First-principles data

1. amorphous InGaZnO4 (a-InGaZnO4), O atom (bonded to 2 In and 2 Zn at 1.93 to 2.25 Å), non-defective cell, melt-quench realization 7: r²SCAN with semicore states (remark: such values missed their lab check; a learned potential made the glass) C_Q (e²qQ/h) of ¹⁷O 1.82 MHz